Calculated properties

SnGeO4 [Pbcn]
functional: the study of doping limits (r2SCAN, against HSE06's band edges)
E_pin(p-type) − E_VBM: 1.13 eV
depth of the n-type pinning level below the bottom of the conduction band: -1.95 eV

W2Te3Se [P-6m2]
functional: the study of doping limits (r2SCAN+rVV10, against HSE06's band edges)
E_pin(p-type) − E_VBM: -1.56 eV

Mg3Ga8Al2Sn3P16 [P23]
functional: the study of doping limits (r2SCAN, against HSE06's band edges)
E_pin(p-type) − E_VBM: 0.88 eV
depth of the n-type pinning level below the bottom of the conduction band: 0.86 eV
minimum of the electron and hole doping limits: 0.86 eV

GaAl31Sb38 [R3]
functional: the study of doping limits (r2SCAN+rVV10, against HSE06's band edges)
E_pin(p-type) − E_VBM: 0.44 eV
depth of the n-type pinning level below the bottom of the conduction band: 0.20 eV
minimum of the electron and hole doping limits: 0.20 eV

Li2Zn3SnS6 [P-42_1m]
functional: the study of doping limits (r2SCAN, against HSE06's band edges)
E_pin(p-type) − E_VBM: 1.27 eV
depth of the n-type pinning level below the bottom of the conduction band: 1.20 eV
minimum of the electron and hole doping limits: 1.20 eV

rock-salt CaS [Fm-3m]
functional: the study of doping limits (r2SCAN+rVV10, against HSE06's band edges)
E_pin(p-type) − E_VBM: -0.57 eV
depth of the n-type pinning level below the bottom of the conduction band: -1.43 eV

Tl2S [P31m]
functional: the study of doping limits (r2SCAN+rVV10, against HSE06's band edges)
E_pin(p-type) − E_VBM: -0.31 eV

willemite-type zinc orthogermanate
functional: the study of doping limits (r2SCAN, against HSE06's band edges)
E_pin(p-type) − E_VBM: 1.37 eV

LiP3H2 [Cc]
functional: the study of doping limits (r2SCAN, against HSE06's band edges)
E_pin(p-type) − E_VBM: 0.73 eV
depth of the n-type pinning level below the bottom of the conduction band: 0.59 eV
minimum of the electron and hole doping limits: 0.59 eV

Pr2SiO4Te [Pbcm]
functional: the study of doping limits (r2SCAN, against HSE06's band edges)
E_pin(p-type) − E_VBM: -0.06 eV
depth of the n-type pinning level below the bottom of the conduction band: 0.47 eV

germanium disulphide [P-3m1]
functional: the study of doping limits (r2SCAN+rVV10, against HSE06's band edges)
E_pin(p-type) − E_VBM: 0.65 eV
depth of the n-type pinning level below the bottom of the conduction band: -1.11 eV

HgGeTeO6 [P312]
functional: the study of doping limits (r2SCAN+rVV10, against HSE06's band edges)
E_pin(p-type) − E_VBM: 1.56 eV
depth of the n-type pinning level below the bottom of the conduction band: -0.82 eV

CdSb2O6 [P-31m]
functional: the study of doping limits (r2SCAN+rVV10, against HSE06's band edges)
E_pin(p-type) − E_VBM: 1.68 eV
depth of the n-type pinning level below the bottom of the conduction band: -1.09 eV

Hf2Ni2SnGe [P-4m2]
functional: the study of doping limits (r2SCAN+rVV10, against HSE06's band edges)
E_pin(p-type) − E_VBM: -0.56 eV
depth of the n-type pinning level below the bottom of the conduction band: -0.88 eV

HgMo7Si14N28 [P-6]
functional: the study of doping limits (r2SCAN+rVV10, against HSE06's band edges)
E_pin(p-type) − E_VBM: -1.28 eV
depth of the n-type pinning level below the bottom of the conduction band: -0.89 eV
higher of the two doping limits, each measured into the gap from its band edge: -0.89 eV

chalcopyrite magnesium germanium diphosphide
functional: the study of doping limits (r2SCAN+rVV10, against HSE06's band edges)
E_pin(p-type) − E_VBM: 0.39 eV
depth of the n-type pinning level below the bottom of the conduction band: 0.16 eV
higher of the two doping limits, each measured into the gap from its band edge: 0.39 eV

CaIn3GeN5 [C222_1]
functional: the study of doping limits (r2SCAN, against HSE06's band edges)
E_pin(p-type) − E_VBM: 2.18 eV
depth of the n-type pinning level below the bottom of the conduction band: -1.58 eV

Na8Mg9Al6SiP16 [P1]
functional: the study of doping limits (r2SCAN, against HSE06's band edges)
E_pin(p-type) − E_VBM: 0.92 eV
depth of the n-type pinning level below the bottom of the conduction band: 1.06 eV
minimum of the electron and hole doping limits: 0.92 eV

Cd4Te3S [I-42m]
functional: the study of doping limits (r2SCAN+rVV10, against HSE06's band edges)
E_pin(p-type) − E_VBM: -0.18 eV
depth of the n-type pinning level below the bottom of the conduction band: -0.44 eV

YB3C3 [Pm-3n]
functional: the study of doping limits (r2SCAN, against HSE06's band edges)
E_pin(p-type) − E_VBM: -1.15 eV
depth of the n-type pinning level below the bottom of the conduction band: 1.03 eV

MgBeC [P4/nmm]
functional: the study of doping limits (r2SCAN, against HSE06's band edges)
E_pin(p-type) − E_VBM: -0.19 eV
depth of the n-type pinning level below the bottom of the conduction band: 1.40 eV

CaMg9Si10As20 [I-4]
functional: the study of doping limits (r2SCAN, against HSE06's band edges)
E_pin(p-type) − E_VBM: 0.67 eV
depth of the n-type pinning level below the bottom of the conduction band: 0.61 eV
minimum of the electron and hole doping limits: 0.61 eV

caesium tellurate [Pnma]
functional: the study of doping limits (r2SCAN+rVV10, against HSE06's band edges)
E_pin(p-type) − E_VBM: 2.46 eV
depth of the n-type pinning level below the bottom of the conduction band: 0.20 eV

SnGe5 [P-1]
functional: the study of doping limits (r2SCAN+rVV10, against HSE06's band edges)
E_pin(p-type) − E_VBM: -1.65 eV
depth of the n-type pinning level below the bottom of the conduction band: -0.54 eV

LiAgZn4Al2O8 [Pm]
functional: the study of doping limits (r2SCAN, against HSE06's band edges)
E_pin(p-type) − E_VBM: 1.28 eV
depth of the n-type pinning level below the bottom of the conduction band: 1.07 eV
minimum of the electron and hole doping limits: 1.07 eV

Ba15Sc16Ir4O45 [P1]
functional: the study of doping limits (r2SCAN, against HSE06's band edges)
E_pin(p-type) − E_VBM: -0.43 eV
depth of the n-type pinning level below the bottom of the conduction band: 2.09 eV

In3BO6 [Pnma]
functional: the study of doping limits (r2SCAN, against HSE06's band edges)
E_pin(p-type) − E_VBM: 0.93 eV
depth of the n-type pinning level below the bottom of the conduction band: -0.95 eV

chalcopyrite MgGeSb2
functional: the study of doping limits (r2SCAN+rVV10, against HSE06's band edges)
E_pin(p-type) − E_VBM: -0.10 eV
depth of the n-type pinning level below the bottom of the conduction band: 0.13 eV

Ba2Th2SbAs3 [R-3m]
functional: the study of doping limits (r2SCAN+rVV10, against HSE06's band edges)
E_pin(p-type) − E_VBM: 0.42 eV
depth of the n-type pinning level below the bottom of the conduction band: -0.79 eV

Zn2PI [I-42d]
functional: the study of doping limits (r2SCAN, against HSE06's band edges)
E_pin(p-type) − E_VBM: 0.53 eV
depth of the n-type pinning level below the bottom of the conduction band: 0.92 eV
minimum of the electron and hole doping limits: 0.53 eV

3C-carborundum [F-43m]
functional: the study of doping limits (r2SCAN+rVV10, against HSE06's band edges)
E_pin(p-type) − E_VBM: -0.62 eV
depth of the n-type pinning level below the bottom of the conduction band: -2.37 eV

In4AlSbAs4 [I-4]
functional: the study of doping limits (r2SCAN, against HSE06's band edges)
E_pin(p-type) − E_VBM: -0.36 eV
depth of the n-type pinning level below the bottom of the conduction band: -0.91 eV